Simulation summary

HSE06 predicts that tetragonal CdSbP in P4_12_12, no. 92 has a volume of 29.2 Å³/atom.

r²SCAN+rVV10 gives Bi4PdTe3 in R3m a total magnetic moment per atom of 0.00 Bohr magnetons per atom.

Experimentally, HfSi2 (Cmcm) has a work function of 4.51 eV (298 K). r²SCAN gives the (111) surface of HfSi2 in Fddd an E_vac − EF of 4.42 eV.

r²SCAN predicts that hexagonal La3InSiTe7 in P6_3, no. 173 has a ΔEf of -1.20 eV atom⁻¹.